| Crystal | Space group | Theory | Result |
|---|---|---|---|
| tetragonal WOF₄ (tungsten oxytetrafluoride) | I4 | r2SCAN+rVV10 | rms displacement along one axis at 0 K (W) 0.034 Å; rms displacement along one axis at 0 K (O) 0.062 Å; rms displacement along one axis at 0 K (F) 0.067 Å |
| rhombohedral MnRh₄Ga₃ | R-3m | r2SCAN + SOC | orbital moments (spins along c, Mn) 0.018 μB; orbital moments (spins along a, Mn) 0.020 μB |